DFT results

HfSnZr (space group P4/nmm) | N12 | cell volume per atom: 22.0 Å^3/atom
B12Hf (space group Fm-3m) | r2SCAN+SOC | electronic DOS in a window of about ±0.4 eV centered on the Fermi energy: 0.093 states/eV per atom
AuCuInY, (110)-oriented film, t ≈ 10 Å, outermost Au atoms replaced with Pt | MGGAC | computed bandgap: 0.00 eV
AlGa3Zr3 (space group C2/m) | HSE06 hybrid DFT (remark: doubtful: it includes the strain energy of another functional's geometry) | heat of formation: -0.69 eV per atom
AgFeI4 (space group I-4), selenium substituting for iodine, dopant: Se, 25% | PBEsol+SOC (remark: not the ground state) | total spin moment per cell: 3.934 μB | highest spin moment of any atom: 3.074 μB | magnitude of the largest atomic orbital magnetic moment: 0.140 μB
CoPdSb2 (space group P-3m1), (10-10) surface, 6.8 Å film | r2SCAN meta-GGA | computed bandgap: 0.00 eV
MnN3Zn2 (space group Cmc21), (100) slab, 4.7 Å thick film | HSE06 hybrid DFT (remark: not the ground state) | magnetization M: 0.33 μ_B/atom
Ba4CuIrZn2 (space group P-6m2) | GGA-PBEsol | electronic DOS in a window of about ±0.4 eV centered on the Fermi energy: 0.770 states/eV per atom
Bi2CaNbO8 (space group Cmmm) | r2SCAN+D3(BJ) | cell volume per atom: 13.7 Å^3/atom
Ca3Ge4Zn2 (space group C2/m) | vdW-DF3-opt1 | electronic DOS in a window of about ±0.2 eV centered on the Fermi energy: 0.209 states/eV per atom
In2Al2As3Sb (space group Amm2) | r2SCAN meta-GGA | heat of formation: -0.41 eV per atom
AlN2Zr3 (space group P63/mmc), oxygen substituting for nitrogen, site fraction 1/12 | HSE06 hybrid DFT | substitution energy: -1.45 eV